## NiAuIn4 (P4/mmm), neutral indium-site vacancy, cell size N_atoms = 24
HISS results
density of states N(E) averaged over approximately E_F ± 0.4 eV: 0.315 states/eV per atom

## V6RhPd (Pm-3)
GGA-PBEsol results
density of states N(E) averaged over approximately E_F ± 0.4 eV: 1.157 states/eV per atom

## Ta3InB2 (P63/mmc), neutral tantalum-site vacancy (6-fold site), cell size N_atoms = 36
MS-B86bl results
density of states N(E) averaged over approximately E_F ± 0.4 eV: 0.363 states/eV per atom

## GdPd2SiGe (Cmcm)
GGA-PBEsol results
density of states N(E) averaged over approximately E_F ± 0.4 eV: 0.636 states/eV per atom
DOS spin polarization near E_F: -21.82 %
isotropic shear modulus μ (Hill approximation): 49.37 GPa
E_Hill: 131.6 GPa
ω_max(Γ) of the simulation cell: 368.9 1/cm
highest spin moment of any atom: 7.003 Bohr magnetons

## Mn3Co2Te6 (R-3)
TM results
remark: doubtful
density of states N(E) averaged over approximately E_F ± 0.4 eV: 0.638 states/eV per atom
DOS spin polarization near E_F: 3.70 %
highest spin moment of any atom: 3.377 Bohr magnetons

## TiNbMo (P3m1), tungsten dopant on a molybdenum site, 1 of 9 replaced
HSE results
density of states N(E) averaged over approximately E_F ± 0.4 eV: 0.847 states/eV per atom

## Sr4Pt2Cd6Al5Ga3 (Fmm2)
MS1 results
density of states N(E) averaged over approximately E_F ± 0.4 eV: 0.419 states/eV per atom

## TiNb3Mo4 (Pmmm), tantalum dopant on a niobium site (site 1 of 2), 1 of 12 replaced
HSE results
density of states N(E) averaged over approximately E_F ± 0.4 eV: 0.793 states/eV per atom